First-principles data

tetragonal (P42/nmc) HfO2 with Gd on 6.25% of the cation sites and compensating vacancies on 1.56% of the O sites, clamped to the polar phase's (001) plane at +2% biaxial strain, in its own lowest orientation, one quasi-random Hf30Gd2O63 cell / r²SCAN+rVV10 (remark: this method missed its lab check; the tetragonal cell is distorted, and is tetragonal only on average) / orientationally averaged static dielectric constant, clamped cell: 26.4 / out-of-plane static permittivity at fixed strain, fourfold axis in plane: 26.9 / lowest eigenvalue of the clamped static dielectric tensor: 17.1 / intermediate principal static κ at fixed strain: 26.5 / largest eigenvalue of the static dielectric tensor at fixed strain: 35.5
Cu (111), bare, reaction [C6H4S]H* + RuO4 → [C6H4S]ORuO2(OH)* at a full inhibitor layer of benzenethiol (bound by PhSH → C6H5S* + ½ H2; 5.4 per nm²), in-plane cell area 1.48 nm² / r²SCAN+rVV10 (remark: not checked against measurements) / ETS − E(separated reactants): 0.08 eV / reaction energy from the separated reactants to the adsorbed products: -1.72 eV
InGaZnO4 in a low-density amorphous state at 5.53 g/cm³, O atom (bonded to 1 In, 1 Ga and 1 Zn; to 2 In and 1 Zn without the defect; 1.89 Å from the defect) at an O vacancy (charge +2; the missing O was bonded to 2 In, 1 Ga and 1 Zn; nearest metals Ga at 2.0 Å, Zn at 2.0 Å, In at 2.2 Å, In at 2.7 Å and In at 2.8 Å) / r²SCAN (remark: not checked against measurements; a learned potential made the glass; without the cell's charged background, about 0.2 eV higher per unit of positive charge; with the core hole its sign may differ) / O 1s XPS binding energy shift (initial-state approximation) referenced to the mean of all O sites in the defect-free film: 0.19 eV / change in the atom's initial-state O 1s binding energy on introducing the defect: 0.40 eV
cubic GaSb in F-43m, #216, Mn substituting for Ga at the (110) antiphase boundary, charge state -1 / r²SCAN / Bader charge of Mn at the site nearest the fault plane: 0.70 e / distance between manganese and its closest atom, for Mn on the site nearest the fault plane: 2.492 Å / Bader charge of Mn far from the fault: 0.76 e / distance between Mn and its closest neighboring atom, far from the fault: 2.679 Å
gas-phase dissociation CuCp(OH2)⁺ (rearranged) → Cu(OH2) + Cp⁺ / ωB97M-V//ωB97X-D3(BJ) (remark: not checked against measurements) / 0 K dissociation energy: 4.50 eV
bare Ru(0001), Cl atom (bonded to 3 Ru of the surface; one of 2 alike) of the adsorbed product of the step WCl4* → WCl3* + Cl* (earlier: WCl5 dissociates at its bond to Cl), coverage 0.99 per nm² / r²SCAN ΔSCF on r²SCAN+rVV10 geometries (remark: its lab check passed, but had no case like this; the product may have lower forms) / binding energy Eb of the chlorine 2p3/2 level with respect to the Fermi energy after calibration to one experimental line: 198.84 eV
C2H4 on a Si(100)-(2×1) slab whose dimer atoms each carry one H, non-dissociative adsorption, θ = 0.85 nm⁻² / rev-vdW-DF2//r²SCAN+rVV10 (remark: not checked against measurements; at best metastable, as a reacted form is lower in r2SCAN+rVV10) / binding energy to the surface (negative if bound): -0.16 eV
hexagonal La2O3 in P-3m1, interstitial C, in the lowest form on its migration path / r²SCAN (remark: a rival form or path lies close; not checked against measurements) / lowest principal value of the elastic dipole tensor for q = -2, EF = E_VBM (positive = expansive): 10.6 eV / intermediate principal value of the elastic dipole tensor (positive = expansive) for charge state -2, Fermi level at the VBM: 20.1 eV / elastic dipole tensor, max. principal value (q = -2, EF at VBM, > 0 for expansion): 20.1 eV